Ir3Rh2 (space group I4/mmm), neutral Ir vacancy (next to 8 Ir and 4 Rh), 25-atom cell
functional: r²SCAN
electronic density of states near the Fermi level (within about 0.4 eV): 1.065 states/eV per atom

TaNb2Mo2W6 (space group Cm, monoclinic)
functional: PBEsol
electronic density of states near the Fermi level (within about 0.4 eV): 0.448 states/eV per atom
alloy formation enthalpy from the C2/m parent compounds TaNb2W8 and TaNb2Mo8: -2.859 meV per atom

LaCu4P3 (space group P4/mmm, tetragonal), oxygen substituting for phosphorus (4-fold site), site fraction 1/12
functional: r²SCAN
electronic density of states near the Fermi level (within about 0.4 eV): 0.342 states/eV per atom

In3Sn (space group P4/mmm, tetragonal), neutral vacancy on the tin sublattice, 32-atom supercell
functional: r²SCAN
remark: doubtful
electronic density of states near the Fermi level (within about 0.4 eV): 0.464 states/eV per atom

Hf3Zr3CN5 (space group P3m1), neutral Hf vacancy (site 1 of 3), 36-atom cell
functional: PBEsol
electronic density of states near the Fermi level (within about 0.4 eV): 0.246 states/eV per atom

V2MoAu (space group P4/mmm)
functional: PBEsol
electronic density of states near the Fermi level (within about 0.4 eV): 1.071 states/eV per atom

TiPtAl5 (space group P4/mmm), Ge substituting for Al (12-fold site), 1 in 20
functional: mBEEF
electronic density of states near the Fermi level (within about 0.4 eV): 0.456 states/eV per atom

Au3InSb2 (space group Cmcm)
functional: rSCAN
electronic density of states near the Fermi level (within about 0.4 eV): 0.357 states/eV per atom

Hf4NiAl (space group I422), neutral Al-on-Ni antisite, 24-atom cell
functional: TASK
electronic density of states near the Fermi level (within about 0.4 eV): 0.934 states/eV per atom

HfWSi (space group Pnma), Mo substituting for W, 25% Mo
functional: r²SCAN
electronic density of states near the Fermi level (within about 0.4 eV): 0.384 states/eV per atom

Mg3Y3Pt2Al (space group P31m, trigonal)
functional: rSCAN
electronic density of states near the Fermi level (within about 0.4 eV): 0.666 states/eV per atom

RuN2 (space group Pnnm, orthorhombic), lithium substituting for ruthenium, site fraction 1/8
functional: AM05
electronic density of states near the Fermi level (within about 0.4 eV): 0.453 states/eV per atom

Pt7Ni5 (space group P2/m, monoclinic), neutral vacancy on the platinum sublattice (next to 5 Ni and 7 Pt), 24-atom supercell
functional: r²SCAN
electronic density of states near the Fermi level (within about 0.4 eV): 0.970 states/eV per atom
spin polarization P close to the Fermi level: -49.88 %
net spin magnetic moment per cell: 13.75 Bohr magnetons
largest atomic spin magnetic moment: 1.053 Bohr magnetons

Pt5Se2S2 (space group Pc)
functional: PBEsol
electronic density of states near the Fermi level (within about 0.4 eV): 0.317 states/eV per atom
alloy formation enthalpy from the P21/c parent compounds Pt5Se4 and Pt5S4: 5.678 meV per atom

Ti2InN MAX phase, tin substituting for titanium, site fraction 1/16
functional: LDA
electronic density of states near the Fermi level (within about 0.4 eV): 0.524 states/eV per atom

Hf2Ti3N4 (space group P-3m1, trigonal), manganese substituting for titanium (3-fold site), site fraction 1/12
functional: r²SCAN
electronic density of states near the Fermi level (within about 0.4 eV): 0.397 states/eV per atom
spin polarization P close to the Fermi level: 0.34 %
largest atomic spin magnetic moment: 3.509 Bohr magnetons

ordered Hf0.2Zr0.6Ti0.2N (space group I4mm, tetragonal), oxygen substituting for nitrogen (next to 4 Hf and 2 Zr), site fraction 1/25
functional: r²SCAN
electronic density of states near the Fermi level (within about 0.4 eV): 0.363 states/eV per atom

D022 NbPd3 (space group I4/mmm, tetragonal), lead substituting for niobium, site fraction 1/9
functional: r2SCAN-L
electronic density of states near the Fermi level (within about 0.4 eV): 0.511 states/eV per atom

Ta2Co (space group I4/mcm, tetragonal), bismuth substituting for tantalum, site fraction 1/16
functional: PBEsol
electronic density of states near the Fermi level (within about 0.4 eV): 0.939 states/eV per atom

Al8C3N4 (space group R-3m, rhombohedral), chlorine substituting for nitrogen (site 2 of 2), site fraction 1/12
functional: r2SCAN+D4
electronic density of states near the Fermi level (within about 0.4 eV): 0.102 states/eV per atom

Au2Zn3 (space group P-3m1, trigonal)
functional: r2SCAN+rVV10
electronic density of states near the Fermi level (within about 0.4 eV): 0.318 states/eV per atom

La5Pb3Sb (space group P63/mcm, hexagonal)
functional: PBEsol
electronic density of states near the Fermi level (within about 0.4 eV): 0.993 states/eV per atom

La5B2N4O2 (space group P-1, triclinic), sulfur substituting for oxygen, site fraction 1/4
functional: vdW-DF-C09
electronic density of states near the Fermi level (within about 0.4 eV): 0.250 states/eV per atom

Pd2In3 (space group P-3m1)
functional: HSE12s
electronic density of states near the Fermi level (within about 0.4 eV): 0.237 states/eV per atom

LiRuPb2O6 (space group P21/c), S substituting for O (site 3 of 3), 1 in 24
functional: HSE06
electronic density of states near the Fermi level (within about 0.4 eV): 0.089 states/eV per atom
spin polarization P close to the Fermi level: 33.86 %
net spin magnetic moment per cell: 6.041 Bohr magnetons
largest atomic spin magnetic moment: 1.502 Bohr magnetons

ZrWMo2S8 (space group P3m1, trigonal), iron substituting for molybdenum (site 2 of 2), site fraction 1/8
functional: r2SCAN+rVV10
electronic density of states near the Fermi level (within about 0.4 eV): 0.197 states/eV per atom
spin polarization P close to the Fermi level: 31.65 %
net spin magnetic moment per cell: 2.126 Bohr magnetons
largest atomic spin magnetic moment: 2.681 Bohr magnetons

Ag2CuSnS4 (space group I-4, tetragonal), arsenic substituting for sulfur, 25% As-doped
functional: LDA
electronic density of states near the Fermi level (within about 0.4 eV): 0.512 states/eV per atom

Sn2Si4CGe5 (space group R3, rhombohedral)
functional: r2SCAN+SOC
electronic density of states near the Fermi level (within about 0.4 eV): 0.099 states/eV per atom

CaHf4S8 (space group R-3m, rhombohedral)
functional: optB88-vdW
electronic density of states near the Fermi level (within about 0.4 eV): 0.327 states/eV per atom

V4GaC3 (space group P63/mmc, hexagonal), sulfur substituting for carbon (site 1 of 2), 16.7% S-doped
functional: vdW-DF-cx
electronic density of states near the Fermi level (within about 0.4 eV): 0.591 states/eV per atom

ordered Hf0.5Ti0.5Ir2Zn (space group P4/mmm, tetragonal), neutral vacancy on the hafnium sublattice, 32-atom supercell
functional: HSE12s
electronic density of states near the Fermi level (within about 0.4 eV): 0.247 states/eV per atom

MnFe (space group P-3m1, trigonal)
functional: r²SCAN
electronic density of states near the Fermi level (within about 0.4 eV): 1.018 states/eV per atom